Calculated properties

Formula & System & Method & Remark & Result \\
\hline
a shorted capacitor of tetragonal (P4mm) BaTiO3 (001) between Pd(001) electrodes & 17 cation planes thick, ending in TiO2, fcc Pd strained to fit the film, abrupt single-domain model & PBEsol on r2SCAN+rVV10 geometries & the same calculation in r2SCAN+rVV10 missed its lab check; carriers spilled into the film in r2SCAN+rVV10, so barriers and fields reflect a pinned band edge, not the interface; includes any change in the interface's bonding & change in electron Schottky barrier height on polarization reversal (P away from minus toward the electrode) 0.55 eV \\
a shorted capacitor of polar (Pca21) Hf0.5Zr0.5O2 (001) on W(110) and under Mo(110) & 8 cation planes thick, ordered alloy, bcc W and bcc Mo strained to fit the film, abrupt single-domain model, polarization counted from cubic fluorite, at the top electrode & TASK on r2SCAN+rVV10 geometries & the same calculation in r2SCAN+rVV10 missed its lab check; sensitive to the k-mesh; includes any change in the interface's bonding & change in electron Schottky barrier height on polarization reversal (P away from minus toward the electrode) 0.26 eV \\
shorted metal-ferroelectric-metal structure of Pca2_1 Hf0.5Zr0.5O2(111) with Ru(0001) as top and bottom electrodes & 6 cation planes thick, ordered alloy, hcp Ru strained to fit the film, abrupt single-domain model, polarization counted from cubic fluorite, with 1/2 H added for each outermost cation at its top interface, at the top electrode & LDA on r2SCAN+rVV10 geometries & the same calculation in r2SCAN+rVV10 missed its lab check; includes any change in the interface's bonding & change in electron Schottky barrier height on polarization reversal (P away from minus toward the electrode) -0.05 eV \\
a shorted capacitor of polar (Pca21) ZrO2 (001) between Si-ended NiSi2(001) electrodes & 8 cation planes thick, fluorite-type NiSi2 strained to fit the film, abrupt single-domain model, polarization counted from cubic fluorite & LDA on r2SCAN+rVV10 geometries & the same calculation in r2SCAN+rVV10 missed its lab check; the electrode is strained by up to 5.8%; an electrode reconstructed; includes any change in the interface's bonding & change in electron Schottky barrier height on polarization reversal (P away from minus toward the electrode) 0.04 eV \\
shorted metal-ferroelectric-metal structure of Pca2_1 Hf0.5Zr0.5O2(001) with Ti-terminated TiN(111) as top and bottom electrodes & 8 cation planes thick, ordered alloy, rock-salt TiN strained to fit the film, abrupt single-domain model, polarization counted from cubic fluorite, with 1/6 O added for each outermost cation at its top interface, at the bottom electrode & PBEsol with a finer k-mesh on r2SCAN+rVV10 geometries & the same calculation in r2SCAN+rVV10 missed its lab check; sensitive to spin; includes any change in the interface's bonding & change in electron Schottky barrier height on polarization reversal (P away from minus toward the electrode) 0.26 eV \\
tetragonal (P4mm) PbTiO3(001) sandwiched between short-circuited Pt(001) electrodes & 25 cation planes thick, ending in PbO, fcc Pt strained to fit the film, abrupt single-domain model & PBEsol on r2SCAN+rVV10 geometries & the same calculation in r2SCAN+rVV10 missed its lab check; includes any change in the interface's bonding & change in electron Schottky barrier height on polarization reversal (P away from minus toward the electrode) 0.31 eV \\
shorted metal-ferroelectric-metal structure of Pca2_1 HfO2(001) with N-terminated VN(111) as top and bottom electrodes & 8-cation-layer film, NaCl-type VN coherently strained to it, single domain, atomically abrupt interfaces, cubic fluorite as the polarization reference & LDA on r2SCAN+rVV10 geometries & the same calculation in r2SCAN+rVV10 missed its lab check; an electrode reconstructed; includes any change in the interface's bonding & change in electron Schottky barrier height on polarization reversal (P away from minus toward the electrode) -1.41 eV \\
a shorted capacitor of wurtzite Al0.75Sc0.25N (0001) between Zr(0001) electrodes & 8 cation planes thick, ordered alloy with zigzag chains of the rarer cation, hcp Zr strained to fit the film, single domain & LDA on r2SCAN+rVV10 geometries & the same calculation in r2SCAN+rVV10 missed its lab check; an interface reacted; includes any change in the interface's bonding & change in electron Schottky barrier height on polarization reversal (P away from minus toward the electrode) -0.80 eV \\
shorted metal-ferroelectric-metal structure of Pca2_1 Hf0.5Zr0.5O2(001) with W(110) as top and bottom electrodes & 8 cation planes thick, ordered alloy, bcc W strained to fit the film, abrupt single-domain model, polarization counted from cubic fluorite, with 1/2 H added for each outermost cation at its top interface, at the top electrode & PBEsol on r2SCAN+rVV10 geometries & the same calculation in r2SCAN+rVV10 missed its lab check; includes any change in the interface's bonding & change in electron Schottky barrier height on polarization reversal (P away from minus toward the electrode) 0.07 eV \\
short-circuited Pd(111)/wurtzite AlN(0001)/Pd(111) capacitor & 8-cation-plane slab, fcc Pd epitaxially strained to the slab, atomically abrupt contacts, no domain walls & PBEsol with a finer k-mesh on r2SCAN+rVV10 geometries & the same calculation in r2SCAN+rVV10 missed its lab check; includes any change in the interface's bonding & change in electron Schottky barrier height on polarization reversal (P away from minus toward the electrode) 0.35 eV \\
wurtzite-type Al0.67Sc0.33N(0001) capacitor with Ti-terminated TiN(111) electrodes at zero bias & 8 cation planes thick, ordered alloy with zigzag chains of the rarer cation, at +2% biaxial strain, rock-salt TiN strained to fit the film, abrupt single-domain model & r2SCAN+rVV10 & this method missed its lab check; includes any change in the interface's bonding & change in electron Schottky barrier height on polarization reversal (P away from minus toward the electrode) -1.05 eV; thick-film-scaled ΔΦB for electrons (P away from electrode − P toward electrode) -0.93 eV; effective screening length -0.045 Å \\
a shorted capacitor of tetragonal (P4mm) PbTiO3 (001) between RuO2-ended SrRuO3(001) electrodes & 25 cation planes thick, ending in PbO, cubic perovskite SrRuO3 strained to fit the film, abrupt single-domain model & r2SCAN+rVV10 & this method missed its lab check; carriers spilled into the film in r2SCAN+rVV10, so barriers and fields reflect a pinned band edge, not the interface; includes any change in the interface's bonding & change in electron Schottky barrier height on polarization reversal (P away from minus toward the electrode) 1.40 eV; thick-film-scaled ΔΦB for electrons (P away from electrode − P toward electrode) 1.69 eV; effective screening length 0.082 Å \\
a shorted capacitor of wurtzite Al0.67Sc0.33N (0001) between Pt(111) electrodes & 12 cation planes thick, ordered alloy with zigzag chains of the rarer cation, fcc Pt strained to fit the film, abrupt single-domain model & r2SCAN+rVV10 & this method missed its lab check; includes any change in the interface's bonding & change in electron Schottky barrier height on polarization reversal (P away from minus toward the electrode) -0.33 eV; thick-film-scaled ΔΦB for electrons (P away from electrode − P toward electrode) -0.32 eV; effective screening length -0.013 Å \\
wurtzite-type AlN(0001) capacitor with Ta-terminated TaC(111) electrodes at zero bias & single-domain film of 8 cation layers, sharp interfaces, rocksalt TaC electrodes strained to the film lattice & PBEsol on r2SCAN+rVV10 geometries & the same calculation in r2SCAN+rVV10 missed its lab check; includes any change in the interface's bonding & change in electron Schottky barrier height on polarization reversal (P away from minus toward the electrode) 0.79 eV \\
a shorted capacitor of polar (Pca21) Hf0.5Zr0.5O2 (001) between Mo(110) electrodes & 8 cation planes thick, ordered alloy, bcc Mo strained to fit the film, abrupt single-domain model, polarization counted from cubic fluorite, with 1/2 O removed and 1/2 F added for each outermost cation at its top interface, at the bottom electrode & r2SCAN+rVV10 & this method missed its lab check; includes any change in the interface's bonding & change in electron Schottky barrier height on polarization reversal (P away from minus toward the electrode) 0.23 eV; thick-film-scaled ΔΦB for electrons (P away from electrode − P toward electrode) 0.23 eV; effective screening length 0.018 Å \\
short-circuited Cu(111)/wurtzite Al0.67Sc0.33N(0001)/Cu(111) capacitor & thickness 8 cation planes, cation-ordered alloy (zigzag chains of the less abundant cation), fcc-Cu strained in plane to the ferroelectric, atomically sharp interfaces, monodomain & RPBE on r2SCAN+rVV10 geometries & the same calculation in r2SCAN+rVV10 missed its lab check; includes any change in the interface's bonding & change in electron Schottky barrier height on polarization reversal (P away from minus toward the electrode) 0.26 eV \\
short-circuited Rh(111)/wurtzite AlN(0001)/Rh(111) capacitor & 8-cation-plane slab, fcc Rh epitaxially strained to the slab, atomically abrupt contacts, no domain walls & PBEsol on r2SCAN+rVV10 geometries & the same calculation in r2SCAN+rVV10 missed its lab check; includes any change in the interface's bonding & change in electron Schottky barrier height on polarization reversal (P away from minus toward the electrode) 0.05 eV \\
Pca2_1 Hf0.5Zr0.5O2(111) ferroelectric capacitor with Rh(111) electrodes under short-circuit boundary conditions & tFE = 6 cation layers, ordered alloy, Rh (FCC) strained to match the FE, single domain, abrupt metal/FE interfaces, P = 0 for cubic fluorite & RPBE on r2SCAN+rVV10 geometries & the same calculation in r2SCAN+rVV10 missed its lab check; includes any change in the interface's bonding & change in electron Schottky barrier height on polarization reversal (P away from minus toward the electrode) -0.09 eV \\
short-circuited capacitor of tetragonal P4mm BaTiO3(001) with Ru-terminated RuAl(001) electrodes & film: 17 cation layers, termination: TiO2, electrodes: RuAl (CsCl prototype) strained to the film, model: abrupt single-domain & r2SCAN+rVV10 & this method missed its lab check; the electrode is strained by up to 5.9%; carriers spilled into the film in r2SCAN+rVV10, so barriers and fields reflect a pinned band edge, not the interface; includes any change in the interface's bonding & change in electron Schottky barrier height on polarization reversal (P away from minus toward the electrode) 0.68 eV; thick-film-scaled ΔΦB for electrons (P away from electrode − P toward electrode) 0.93 eV; effective screening length 0.119 Å \\
CoAl/HfO2/CoAl capacitor (polar Pca2_1 (001) film, (110) electrodes, short-circuited) & sharp-interface monodomain model, 8 cation planes, CoAl (CsCl prototype) strained to the film's in-plane cell, cubic fluorite reference for P & RPBE on r2SCAN+rVV10 geometries & the same calculation in r2SCAN+rVV10 missed its lab check; the electrode is strained by up to 7.3%; includes any change in the interface's bonding & change in electron Schottky barrier height on polarization reversal (P away from minus toward the electrode) -0.87 eV \\
tetragonal (P4mm) KNbO3(001) sandwiched between short-circuited Al(001) electrodes & 16 cation planes thick, ending in NbO2 below and KO above, fcc Al strained to fit the film, abrupt single-domain model, at the bottom electrode & PBEsol on r2SCAN+rVV10 geometries & the same calculation in r2SCAN+rVV10 missed its lab check; an electrode reconstructed; sensitive to the k-mesh; carriers spilled into the film in r2SCAN+rVV10, so barriers and fields reflect a pinned band edge, not the interface; includes any change in the interface's bonding & change in electron Schottky barrier height on polarization reversal (P away from minus toward the electrode) 0.00 eV \\
a shorted capacitor of polar (Pca21) HfO2 (001) between N-ended NbN(111) electrodes & 8 cation planes thick, rock-salt NbN strained to fit the film, abrupt single-domain model, polarization counted from cubic fluorite & PBEsol on r2SCAN+rVV10 geometries & the same calculation in r2SCAN+rVV10 missed its lab check; an electrode reconstructed; includes any change in the interface's bonding & change in electron Schottky barrier height on polarization reversal (P away from minus toward the electrode) -0.91 eV \\
shorted AlN thin-film capacitor (wurtzite structure, (0001) orientation) with TiB2(0001) electrodes terminated by boron & 8 cation layers thick, AlB2-type TiB2 strained to match the film, abrupt interfaces, single domain & PBEsol with a finer k-mesh on r2SCAN+rVV10 geometries & the same calculation in r2SCAN+rVV10 missed its lab check; includes any change in the interface's bonding & change in electron Schottky barrier height on polarization reversal (P away from minus toward the electrode) -1.22 eV \\
short-circuited Mo(110)/wurtzite GaN(0001)/Mo(110) capacitor & 8 cation layers, mismatch taken up by straining the bcc Mo, abrupt interfaces, no domain walls & r2SCAN+rVV10 & this method missed its lab check; a band edge is near the Fermi level in r2SCAN+rVV10, so carriers may spill into the film; includes any change in the interface's bonding & change in electron Schottky barrier height on polarization reversal (P away from minus toward the electrode) -1.15 eV; thick-film-scaled ΔΦB for electrons (P away from electrode − P toward electrode) -1.10 eV; effective screening length -0.036 Å \\
a shorted capacitor of polar (Pca21) Hf0.5Zr0.5O2 (001) between Ti-ended TiB2(0001) electrodes & 8 cation planes thick, ordered alloy, AlB2-type TiB2 strained to fit the film, abrupt single-domain model, polarization counted from cubic fluorite & PBEsol on r2SCAN+rVV10 geometries & the same calculation in r2SCAN+rVV10 missed its lab check; a band edge is near the Fermi level in r2SCAN+rVV10, so carriers may spill into the film; includes any change in the interface's bonding & change in electron Schottky barrier height on polarization reversal (P away from minus toward the electrode) 0.46 eV \\
IrAl/ZrO2/IrAl capacitor (polar Pca2_1 (001) film, (110) electrodes, short-circuited) & sharp-interface monodomain model, 8 cation planes, IrAl (CsCl prototype) strained to the film's in-plane cell, cubic fluorite reference for P & PBEsol with a finer k-mesh on r2SCAN+rVV10 geometries & the same calculation in r2SCAN+rVV10 missed its lab check; sensitive to the k-mesh; includes any change in the interface's bonding & change in electron Schottky barrier height on polarization reversal (P away from minus toward the electrode) -0.04 eV \\
shorted metal-ferroelectric-metal structure of Pca2_1 HfO2(001) with W(110) as top and bottom electrodes & t = 6 cation planes, W (bcc) strained to film, abrupt, single-domain, P relative to Fm-3m fluorite & r2SCAN+rVV10 & this method missed its lab check; the film is so thin that its interfaces distort its middle; includes any change in the interface's bonding & change in electron Schottky barrier height on polarization reversal (P away from minus toward the electrode) -0.26 eV; thick-film-scaled ΔΦB for electrons (P away from electrode − P toward electrode) -0.24 eV; effective screening length -0.019 Å \\
shorted Al0.67Sc0.33N thin-film capacitor (wurtzite structure, (0001) orientation) with TiB2(0001) electrodes terminated by boron & 8 cation layers thick, ordered alloy with zigzag minority-cation chains, AlB2-type TiB2 strained to match the film, abrupt interfaces, single domain & RPBE on r2SCAN+rVV10 geometries & the same calculation in r2SCAN+rVV10 missed its lab check; the electrode is strained by up to 6.8%; an electrode reconstructed; includes any change in the interface's bonding & change in electron Schottky barrier height on polarization reversal (P away from minus toward the electrode) -1.33 eV \\
short-circuited SrVO3/KNbO3/SrVO3 (001) capacitor with a tetragonal P4mm film and VO2-terminated electrodes & KO-terminated film of 17 cation planes, cubic perovskite SrVO3 electrodes coherently strained to the film, sharp interfaces, monodomain & PBEsol with a finer k-mesh on r2SCAN+rVV10 geometries & the same calculation in r2SCAN+rVV10 missed its lab check; sensitive to the k-mesh; sensitive to spin; carriers spilled into the film in r2SCAN+rVV10, so barriers and fields reflect a pinned band edge, not the interface; includes any change in the interface's bonding & change in electron Schottky barrier height on polarization reversal (P away from minus toward the electrode) 0.09 eV \\
short-circuited CoSi2(001)/ZrO2(001)/CoSi2(001) capacitor with a ferroelectric Pca2_1 film and Si-terminated electrodes & single-domain film of 8 cation layers, abrupt interfaces, fluorite CoSi2 coherently strained to the film, cubic fluorite as the polarization reference & TASK on r2SCAN+rVV10 geometries & the same calculation in r2SCAN+rVV10 missed its lab check; includes any change in the interface's bonding & change in electron Schottky barrier height on polarization reversal (P away from minus toward the electrode) -0.01 eV \\
tetragonal (P4mm) PbZr0.5Ti0.5O3(001) sandwiched between short-circuited Ag(001) electrodes & 17 cation planes thick, ending in (Zr,Ti)O2, ordered alloy, fcc Ag strained to fit the film, abrupt single-domain model & RPBE on r2SCAN+rVV10 geometries & the same calculation in r2SCAN+rVV10 missed its lab check; sensitive to the k-mesh; a band edge is near the Fermi level in r2SCAN+rVV10, so carriers may spill into the film; includes any change in the interface's bonding & change in electron Schottky barrier height on polarization reversal (P away from minus toward the electrode) 1.53 eV \\
short-circuited W(110)/wurtzite GaN(0001)/W(110) capacitor & 8 cation planes thick, bcc W strained to fit the film, single domain & PBEsol on r2SCAN+rVV10 geometries & the same calculation in r2SCAN+rVV10 missed its lab check; an interface reacted; a band edge is near the Fermi level in r2SCAN+rVV10, so carriers may spill into the film; includes any change in the interface's bonding & change in electron Schottky barrier height on polarization reversal (P away from minus toward the electrode) -0.98 eV \\